compound & system & theory & remark & Mo 3d5/2 core-electron binding energy (CEBE) from EF on a scale anchored to one measured line [eV] & XPS chemical shift of Mo 3d5/2 from the substrate component [eV] \\
\hline
O(2×1)/Mo(110) with threefold-hollow adsorption at θ_O = 0.5 & surface Mo atom (bonded to O and 10 Mo, and to S of the adsorbate; 1.1 Å below the adsorbate-free surface's top heavy atom) beside intact adsorbed PhSH, adsorption density 0.89 nm⁻² & RPBE ΔSCF on r2SCAN+rVV10 geometries & its lab check passed, but had no case like this & 228.04 & 0.14 \\